Calculated properties

We ran DFT-PBE on the (100) surface of tetragonal ordered Ge0.5Si0.5O2 (No. 113) (t_film = 4.3 Å) and found that its E_vac − E_CBM is 5.26 eV.